a hydrogen-like model (on r2SCAN+rVV10's band mass) predicts that H in an interstitial position (H$_{\mathrm{i}}$) in ordered CdSnSb$_{1.5}$As$_{0.5}$ in C2, no. 5 (remark: a hydrogen-like estimate) has a defect's donor level by HSE06, below the conduction-band bottom of 0.00 eV and a defect's deepest level by HSE06, from the nearer band edge of 0.00 eV.
a hydrogen-like model (on r2SCAN's band mass) predicts that substitutional O on the N site (ON) in In$_{2}$CdGeN$_{4}$ in I$\bar{4}$2m, no. 121 (remark: a hydrogen-like estimate) has a defect's donor level by HSE06, below the conduction-band bottom of 0.01 eV and a defect's deepest level by HSE06, from the nearer band edge of 0.01 eV.
the study of a defect in HSE06 (with r2SCAN's lattice and size correction) predicts that interstitial F in TiSn4O10 in P-1 has a defect's donor level by HSE06, below the conduction-band bottom of 1.55 eV, a defect's acceptor level by HSE06, above the valence-band top of 2.16 eV and a defect's deepest level by HSE06, from the nearer band edge of 1.55 eV.
the study of a defect in HSE06 (with r2SCAN+rVV10's lattice and size correction) gives Sn on Cd's site in MgCd7Te8 in F-43m a defect's donor level by HSE06, below the conduction-band bottom of 0.68 eV and a defect's deepest level by HSE06, from the nearer band edge of 0.74 eV.
the study of a defect in HSE06 (with r2SCAN's lattice and size correction) predicts that substitutional Te on the Ta site (TeTa) in Ta$_{3}$YN$_{6}$ in P2$_{1}$/m, no. 11 has a defect's donor level by HSE06, below the conduction-band bottom of 0.11 eV, a defect's acceptor level by HSE06, above the valence-band top of 1.23 eV and a defect's deepest level by HSE06, from the nearer band edge of 0.11 eV.
the study of a defect in HSE06 (with r2SCAN's lattice and size correction) predicts that substitutional Fe on the Cu site (FeCu) in ZnCu$_{2}$SiTeSe$_{3}$ in Cm, no. 8 has a defect's donor level by HSE06, below the conduction-band bottom of 0.43 eV and a defect's deepest level by HSE06, from the nearer band edge of 0.43 eV.
the study of a defect in HSE06 (with r2SCAN's lattice and size correction) gives substitutional Sc on the Ca site (ScCa) in wollastonite (monocalcium silicate) in P$\bar{1}$, no. 2 a defect's donor level by HSE06, below the conduction-band bottom of 0.71 eV, a defect's acceptor level by HSE06, above the valence-band top of 6.54 eV and a defect's deepest level by HSE06, from the nearer band edge of 0.71 eV.
the study of a defect in HSE06 (with r2SCAN's lattice and size correction) gives substitutional B on the P site (BP) in ordered CdSn$_{0.5}$Si$_{0.5}$P$_{2}$ in I$\bar{4}$, no. 82 a defect's donor level by HSE06, below the conduction-band bottom of 1.50 eV, a defect's acceptor level by HSE06, above the valence-band top of 0.68 eV and a defect's deepest level by HSE06, from the nearer band edge of 0.69 eV.
the study of a defect in HSE06 (with r2SCAN+rVV10's lattice and size correction) gives Co in an interstitial position (Co$_{\mathrm{i}}$) in m-gallium monotelluride a defect's donor level by HSE06, below the conduction-band bottom of 0.67 eV, a defect's acceptor level by HSE06, above the valence-band top of 1.54 eV and a defect's deepest level by HSE06, from the nearer band edge of 0.67 eV.
the study of a defect in HSE06 (with r2SCAN's lattice and size correction) predicts that substitutional Br on the O site (BrO) in Mo$_{3}$Bi$_{10}$O$_{24}$ in C2, no. 5 has a defect's donor level by HSE06, below the conduction-band bottom of 1.56 eV, a defect's acceptor level by HSE06, above the valence-band top of 3.00 eV and a defect's deepest level by HSE06, from the nearer band edge of 1.56 eV.
the study of a defect in HSE06 (with r2SCAN+rVV10's lattice and size correction) gives substitutional Sn on the Mg site (SnMg) in ordered Mg$_{0.5}$Cd$_{0.25}$Zn$_{0.25}$Se in I$\bar{4}$2m, no. 121 a defect's donor level by HSE06, below the conduction-band bottom of 1.05 eV and a defect's deepest level by HSE06, from the nearer band edge of 1.32 eV.
the study of a defect in HSE06 (in r2SCAN+rVV10's lattice) gives substitutional S on the vanadium site (S$_{\mathrm{V}}$) in divanadium pentoxide (V$_{2}$O$_{5}$) in Pnma, no. 62 a defect's donor level by HSE06, below the conduction-band bottom of 1.21 eV and a defect's deepest level by HSE06, from the nearer band edge of 1.21 eV.
a hydrogen-like model (on r2SCAN's band mass) gives interstitial H in PdGe64 in R-3m (remark: a hydrogen-like estimate) a defect's donor level by HSE06, below the conduction-band bottom of 0.00 eV and a defect's deepest level by HSE06, from the nearer band edge of 0.00 eV.
a hydrogen-like model (on r2SCAN's band mass) gives Sb on C's site in 3C-SiC in F-43m (remark: a hydrogen-like estimate) a defect's donor level by HSE06, below the conduction-band bottom of 0.04 eV and a defect's deepest level by HSE06, from the nearer band edge of 0.04 eV.
the study of a defect in HSE06 (with r2SCAN+rVV10's lattice and size correction) predicts that substitutional Bi on the Mg site (BiMg) in ordered MgSe$_{0.75}$S$_{0.25}$ in R3m, no. 160 has a defect's donor level by HSE06, below the conduction-band bottom of 1.35 eV, a defect's acceptor level by HSE06, above the valence-band top of 3.02 eV and a defect's deepest level by HSE06, from the nearer band edge of 1.35 eV.
the study of a defect in HSE06 (with r2SCAN+rVV10's lattice and size correction) gives a vacant Hg site (VHg) in ordered Hg$_{0.75}$Cd$_{0.25}$Se in Pmn2$_{1}$, no. 31 a defect's donor level by HSE06, below the conduction-band bottom of 0.02 eV and a defect's deepest level by HSE06, from the nearer band edge of 0.02 eV.
the study of a defect in HSE06 (with r2SCAN's lattice and size correction) predicts that substitutional Mo on the Zr site (MoZr) in ordered Hf$_{0.75}$Zr$_{0.25}$O$_{2}$ in P1, no. 1 has a defect's donor level by HSE06, below the conduction-band bottom of 3.33 eV, a defect's acceptor level by HSE06, above the valence-band top of 3.84 eV and a defect's deepest level by HSE06, from the nearer band edge of 2.49 eV.
the study of a defect in HSE06 (with r2SCAN's lattice and size correction) gives substitutional Cl on the O site (ClO) in TetCP (Ca$_{4}$O(PO$_{4}$)$_{2}$) in P2$_{1}$, no. 4 a defect's donor level by HSE06, below the conduction-band bottom of 2.74 eV, a defect's acceptor level by HSE06, above the valence-band top of 3.49 eV and a defect's deepest level by HSE06, from the nearer band edge of 2.74 eV.
the study of a defect in HSE06 (with r2SCAN+rVV10's lattice and size correction) gives Te on the Bi site (TeBi) in Bi$_{3}$SbTe$_{6}$ in P2$_{1}$/m, no. 11 a defect's donor level by HSE06, below the conduction-band bottom of 0.16 eV, a defect's acceptor level by HSE06, above the valence-band top of 0.80 eV and a defect's deepest level by HSE06, from the nearer band edge of 0.16 eV.
the study of a defect in HSE06 (with r2SCAN's lattice and size correction) predicts that Fe in an interstitial position (Fe$_{\mathrm{i}}$) in WIn$_{6}$O$_{12}$ in R$\bar{3}$, no. 148 has a defect's donor level by HSE06, below the conduction-band bottom of 0.03 eV and a defect's deepest level by HSE06, from the nearer band edge of 1.31 eV.
the study of a defect in HSE06 (with r2SCAN's lattice and size correction) predicts that Ga on Mg's site in wolframite-type MgMoO4 in P2/c has a defect's donor level by HSE06, below the conduction-band bottom of 0.63 eV and a defect's deepest level by HSE06, from the nearer band edge of 0.63 eV.
the study of a defect in HSE06 (with r2SCAN+rVV10's lattice and size correction) predicts that substitutional Bi on the Se site (BiSe) in GaCuTeSe in I2$_{1}$2$_{1}$2$_{1}$, no. 24 has a defect's donor level by HSE06, below the conduction-band bottom of 1.14 eV, a defect's acceptor level by HSE06, above the valence-band top of 0.69 eV and a defect's deepest level by HSE06, from the nearer band edge of 0.60 eV.
the study of a defect in HSE06 (with r2SCAN's lattice and size correction) gives substitutional F on the O site (FO) in α-cristobalite germanium(IV) oxide in P4$_{1}$2$_{1}$2, no. 92 a defect's donor level by HSE06, below the conduction-band bottom of 1.59 eV, a defect's acceptor level by HSE06, above the valence-band top of 3.94 eV and a defect's deepest level by HSE06, from the nearer band edge of 1.59 eV.
the study of a defect in HSE06 (with r2SCAN+rVV10's lattice and size correction) predicts that As on the S site (AsS) in As$_{2}$SeS$_{2}$ in P2$_{1}$/c, no. 14 has a defect's donor level by HSE06, below the conduction-band bottom of 1.00 eV, a defect's acceptor level by HSE06, above the valence-band top of 1.32 eV and a defect's deepest level by HSE06, from the nearer band edge of 0.84 eV.